Simulation summary

formula & case & functional & remark & quadrupole coupling C_Q of ¹⁷O [MHz] \\
\hline
amorphous InGaZnO4 of low density (5.24 g/cm³) & O atom (bonded to 3 In; 3.35 Å from the defect) at interstitial H (charge +1; as a hydroxyl; nearest metals In at 2.6 Å, In at 2.6 Å, In at 2.9 Å, Ga at 3.1 Å and In at 3.1 Å) & HSE06 on r2SCAN geometries & such values missed their lab check; a learned potential made the glass & 6.10 \\